{"compound": "tetragonal AgAs3Ca2Cu4", "space_group": "P-4m2", "system": "neutral vacant arsenic site (4-fold site), 30-atom simulation cell", "method": "r2SCAN", "mean outward shift of the defect site's first shell of neighbours [Å]": 0.178, "largest shift of a host atom [Å]": 0.225}
{"compound": "monoclinic Ge2SiSn3", "space_group": "Cm", "system": "(010) surface, hydrogen-terminated film, 4.3 Å thick", "method": "PBEsol", "calculated smallest direct gap [eV]": 1.903}